Computed values

| Compound | Case | Functional | Result |
|---|---|---|---|
| monoclinic (P21/c) Hf0.5Zr0.5O2 with Mg on 6.25% of the cation sites and Ta on 12.5% of the cation sites | stress-free, one quasi-random Hf13Zr13Ta4Mg2O64 cell | r2SCAN+rVV10 | average Bader charge of Ta 3.02 e; average Bader charge of Hf 2.72 e; average Bader charge of Zr 2.68 e; average Bader charge of Mg 1.78 e; average Bader charge of O -1.34 e |
| monoclinic HfO<sub>2</sub> (P21/c) alloyed with Ba and Ta at 6.25% and 12.5% of the metal sites, respectively | zero pressure, one Hf<sub>26</sub>Ta<sub>4</sub>Ba<sub>2</sub>O<sub>64</sub> SQS | r2SCAN+rVV10 | average Bader charge of Ta 3.02 e; average Bader charge of Hf 2.72 e; average Bader charge of Ba 1.55 e; average Bader charge of O -1.34 e |
| Ba/Ta-codoped ZrO<sub>2</sub> in the antipolar Pbca phase, 6.25 cation% Ba and 12.5 cation% Ta | zero pressure, one Zr<sub>26</sub>Ta<sub>4</sub>Ba<sub>2</sub>O<sub>64</sub> SQS | r2SCAN+rVV10 | average Bader charge of Ta 3.02 e; average Bader charge of Zr 2.68 e; average Bader charge of Ba 1.54 e; average Bader charge of O -1.33 e |
| Mg- and Ta-codoped o-HfO<sub>2</sub> (Pca2₁), Mg at 3.12% and Ta at 6.25% of the cation sublattice | zero pressure, one Hf<sub>29</sub>Ta<sub>2</sub>MgO<sub>64</sub> SQS | r2SCAN+rVV10 | average Bader charge of Ta 3.04 e; average Bader charge of Hf 2.73 e; average Bader charge of Mg 1.78 e; average Bader charge of O -1.36 e |